DFT results

Within r2SCAN+rVV10, a surface O atom (bonded to H and Si, and to In of the adsorbate; donating an H bond to O; 0.1 Å below the adsorbate-free surface's top heavy atom) beside intact adsorbed InCl3 on silanol-terminated SiO₂ (α-cristobalite, (101) face) with 4.9 single ≡Si–OH sites per nm² (adsorbed at an areal density of 0.61/nm²) is found to have an O–H bond length of 0.98 Å, an O–Si bond length of 1.68 Å, an interatomic distance of the O-In bond (substrate to adsorbate) of 2.21 Å and a r(H···O) as hydrogen-bond donor of 2.05 Å.

A surface O atom (bonded to H and 2 Al, and to Si of the adsorbate; donating 2 H bonds to O; 0.1 Å above the adsorbate-free surface's top heavy atom) beside intact adsorbed SiF2 on hydroxylated α-Al2O3(0001), with 15.3 bridging OH per nm² (coverage 0.73 per nm²) was studied in r2SCAN+rVV10, where its O–H bond length equals 1.00 Å, its d_min(O–Al) equals 1.91 Å, its longest O-Al bond distance equals 2.19 Å, its interatomic distance of the O-Si bond (substrate to adsorbate) equals 1.85 Å and its shortest donated H···O hydrogen-bond length equals 1.88 Å.

A surface O atom (bonded to H and Hf, and to Hf of the adsorbate; 0.1 Å above the adsorbate-free surface's top heavy atom) beside the adsorbed product of the step O-H* + HfBr4 → O-HfBr3* + HBr on surface-hydroxylated m-HfO₂(1̄11) (2.3 OH_t and 2.3 OH_br per nm²) (adsorbed at an areal density of 0.76/nm²) was studied in r2SCAN+rVV10 (remark: the product may have lower forms), where its O–H bond length equals 0.96 Å, its O–Hf bond length equals 2.15 Å and its interatomic distance of the O-Hf bond (substrate to adsorbate) equals 2.05 Å.